With a collision-limit estimate on r²SCAN-D4//PBE0-D3(BJ), we obtain for the gas-phase reaction Cr(dmp)3 → Cr(dmp)2 + dmp (dmp: 3-dimethylaminopropyl) (remark: not checked against measurements) a maximum possible log10 k∞ at 200 °C, k∞ in s⁻¹ of 4.2, a maximum possible log10 k∞ at 300 °C, k∞ in s⁻¹ of 7.3 and a maximum possible log10 k∞ at 400 °C, k∞ in s⁻¹ of 9.5.
With a collision-limit estimate on ωB97M-V//PBE0-D3(BJ), we obtain for the gas-phase reaction AlMe3(NHMe2) → AlMe3 + HNMe2 (remark: not checked against measurements) a maximum possible log10 k∞ at 200 °C, k∞ in s⁻¹ of 6.0, a maximum possible log10 k∞ at 300 °C, k∞ in s⁻¹ of 8.1 and a maximum possible log10 k∞ at 400 °C, k∞ in s⁻¹ of 9.6.
Calculations on the gas-phase reaction [WO2Cl2]2 → 2 WO2Cl2 with a collision-limit estimate on PBE0-D3(BJ) (remark: not checked against measurements) yield a maximum possible log10 k∞ at 200 °C, k∞ in s⁻¹ of 12.4.
Calculations on the gas-phase reaction ReCp(CO)2(CNMe) → ReCp(CO)(CNMe) + CO (CNMe: methyl isocyanide) with a collision-limit estimate on ωB97M(2)//PBE0-D3(BJ) (remark: not checked against measurements; a ground state's spin is unsure) yield a maximum possible log10 k∞ at 200 °C, k∞ in s⁻¹ of -14.7, a maximum possible log10 k∞ at 300 °C, k∞ in s⁻¹ of -9.0 and a maximum possible log10 k∞ at 400 °C, k∞ in s⁻¹ of -5.0.
With a collision-limit estimate on ωB97M-V//PBE0-D3(BJ), we obtain for the gas-phase reaction GaH3(OMe2) → GaH3 + Me2O (remark: not checked against measurements) a maximum possible log10 k∞ at 200 °C, k∞ in s⁻¹ of 9.6, a maximum possible log10 k∞ at 300 °C, k∞ in s⁻¹ of 10.8 and a maximum possible log10 k∞ at 400 °C, k∞ in s⁻¹ of 11.6.
With a collision-limit estimate on r²SCAN-D4//PBE0-D3(BJ), we obtain for the gas-phase reaction Ti(OMe)3(OEt) → Ti(OMe)3 + OEt (remark: not checked against measurements) a maximum possible log10 k∞ at 200 °C, k∞ in s⁻¹ of -22.0, a maximum possible log10 k∞ at 300 °C, k∞ in s⁻¹ of -14.4 and a maximum possible log10 k∞ at 400 °C, k∞ in s⁻¹ of -9.0.
With a collision-limit estimate on ωB97M(2)//PBE0-D3(BJ), we obtain for the gas-phase reaction InHMe2 → InMe2 + H (remark: not checked against measurements) a maximum possible log10 k∞ at 200 °C, k∞ in s⁻¹ of -16.2, a maximum possible log10 k∞ at 300 °C, k∞ in s⁻¹ of -10.5 and a maximum possible log10 k∞ at 400 °C, k∞ in s⁻¹ of -6.4.
With a collision-limit estimate on ωB97M(2)//PBE0-D3(BJ), we obtain for the gas-phase reaction AlH2(OH) → AlH(OH) + H (remark: not checked against measurements) a maximum possible log10 k∞ at 200 °C, k∞ in s⁻¹ of -22.6, a maximum possible log10 k∞ at 300 °C, k∞ in s⁻¹ of -15.7 and a maximum possible log10 k∞ at 400 °C, k∞ in s⁻¹ of -10.9.